AM05 predicts that AlB2-type TiB2 [P6/mmm] has an electronic density of states near the Fermi level (within about 0.4 eV) of 0.135 states/eV per atom.